DFT results

r2SCAN+rVV10 with HSE06 band edges gives a ZrSe$_{3}$/BiOI van der Waals heterostructure (remark: this method failed a lab check: barrier for holes) a hole barrier from the lower sheet into the upper of -1.02 eV.
r2SCAN+rVV10 gives NdTe(100) (Fm-3m) deposited on BaS(100) (Fm-3m) (remark: this method failed a lab check: work of separation) a work of separation of 1.01 J/m².
r2SCAN gives the Os/a-ZrO$_{2}$ interface (remark: a learned potential made the glass; this method failed a lab check: effective work function on HfO₂) an effective work function of 4.46 eV.
r2SCAN+rVV10 predicts that ScS(100) (Fm-3m) deposited on Cr$_{2}$AlC(0001) (P6$_{3}$/mmc) has a work of separation of 2.59 J/m², a shortest distance across of 2.31 Å and a contact potential of -1.91 eV.
vdW-DF-cx gives Mg$_{2}$HfN$_{2}$ [P-3m1, No. 164] an energy given off on taking up solid Mg of 0.00 eV per Mg atom.
r2SCAN gives V$_{3}$Cr [Fm-3m, No. 225] (NSP calculation) a density of 6.71 g/cm³, a cohesive energy of 4.34 eV/atom and a states at Fermi level of 1.351 per eV per atom.
r2SCAN+rVV10 with HSE06 band edges gives C2/m AlNbO4(20-1) on Pa-3 SrN2O6(100) a valence offset (film less substrate) of 2.40 eV and a conduction offset (film less substrate) of 1.73 eV.
r2SCAN+rVV10 predicts that NdSe(100) (Fm-3m) deposited on Ti$_{5}$Si$_{4}$(001) (P4$_{1}$2$_{1}$2) has a work of separation of 1.62 J/m², a shortest distance across of 2.56 Å and a contact potential of -1.09 eV.
r2SCAN+rVV10 gives Cu(001) on TiO2-terminated cubic perovskite-structured SrTiO$_{3}$(001) a spacing of 2.09 Å.
PBEsol gives ordered Zr$_{0.5}$Ti$_{0.5}$Al$_{3}$ [P4/mmm, No. 123] a calculated band gap of 0.00 eV.
r2SCAN with hybrid band edges predicts that the 4H-SiC/a-Si$_{0.7}$Al$_{0.3}$O$_{1.85}$ interface (remark: a learned potential made the glass; this method failed a lab check: barrier for electrons) has an electron barrier of 2.42 eV.
r2SCAN+rVV10 with HSE06 band edges predicts that Ni$_{3}$C(01-12) (R-3c) on a SnO$_{2}$(100) (P4$_{2}$/mnm) substrate (remark: this method failed a lab check: a barrier's change between two metals on one substrate) has an electron barrier of -0.0546 eV and a hole barrier of 2.91 eV.